First-principles data

When rhombohedral K4CaBr6 (potassium calcium bromide) (R-3c) is calculated with DFT-HSE06, the computed energy band gap is 5.58 eV.
We ran r2SCAN+rVV10 on the orthorhombic Ca-Pt-Cu compound CaPtCu (100) surface (Pnma) and found that its E_surf is 1.39 J/m².
When tetragonal W-Rh-Zn compound WRh4Zn3 (P4/mmm) is calculated with DFT-r2SCAN, the density is 11.98 g/cm^3, the formation energy ΔEcp relative to the most competing phases is 14 meV/atom, the atomization energy per atom is 4.68 eV per atom and the electronic DOS g(EF) is 0.28 per eV per atom.
When tetragonal BiOI (P4/nmm) is calculated with HSE06+D3, the heat of formation is -1.00 eV per atom.
We ran DFT-r2SCAN on the (001) surface of MnTaO4 (P-1) and found that its E_surf is 0.85 J/m².
We ran r2SCAN+rVV10 on the Heusler FeRu2Si (111) surface and found that its E_surf is 3.35 J/m².
When CeB4 (P4/mbm) is calculated with DFT-PBEsol, the magnetic moment per atom is 0.00 μ_B/atom.
When monoclinic ZnBe2Te3 (zinc beryllium telluride) (Cc) is calculated with HSE06 with spin-orbit coupling where it matters, averaged at 300 K, over all directions, the average hole effective mass (HSE06) is 0.43 m_e.
When monoclinic Ca2Co3O8 (calcium cobalt oxide) (C2/m) is calculated with DFT-r2SCAN, the Wulff shape elongation is 1.16, the flatness of the equilibrium crystal shape is 1.112, the fractional area of the dominant set of symmetry-equivalent faces on the Wulff polyhedron is 32 %, the weighted surface energy γ̄ (Wulff shape) is 1.02 J/m², the 5 nm particle formation energy is -1.758 eV per atom and the ECS sphericity is 0.92.
We ran DFT-PBEsol on Cu2Sb (P4/nmm) and found that its shear modulus is 41 GPa and its Young modulus is 108 GPa. As measured, it has a Young's modulus of 101 GPa (intermetallic grain in 70Bi-20Sb-10Cu solder, nanoindentation).
We ran DFT-r2SCAN on spinel ZnGa2O4 (Fd-3m) and found that its atomic volume is 10.3 Å3/atom.
We ran r2SCAN+rVV10 on triclinic Sn15Cd16CuAs24P8 (P1) and found that its shear modulus is 20 GPa and its Young modulus is 55 GPa.